Simulation summary

At the DFT-PBEsol level, a single Co adatom on Al(111) with Mn in a quarter of its top layer (remark: the same calculation in r2SCAN+rVV10 missed its lab check on metal adatoms; functionals disagree on its spin; the added element's arrangement is assumed; one such structure, met by chance) shows an adsorption energy of the atom from vacuum, after it has incorporated into or reconstructed the surface of -6.063 eV.
According to r2SCAN+rVV10, an adsorbed W monomer on a pseudomorphic Ag double layer on Ru(0001) (remark: this method missed its lab check on metal adatoms; the added element's arrangement is assumed; one such structure, met by chance) has an adsorption energy of the atom from vacuum, after it has incorporated into or reconstructed the surface of -2.980 eV.
At the r2SCAN+rVV10 level, an iridium adatom on silver (110) (remark: this method missed its lab check on metal adatoms; functionals disagree on its spin; one such structure, met by chance) shows an adsorption energy of the atom from vacuum, after it has incorporated into or reconstructed the surface of -5.124 eV.
According to r2SCAN+rVV10, a single Nb adatom at a B step (with a triangular microfacet) of Cu(111) (remark: this method missed its lab check on metal adatoms; functionals disagree on its spin; one such structure, met by chance) has an adsorption energy of the atom from vacuum, after it has incorporated into or reconstructed the surface of -4.907 eV.